rhombohedral Zr₂SnP (space group #160); r²SCAN; states at the Fermi level 0.46 per eV per atom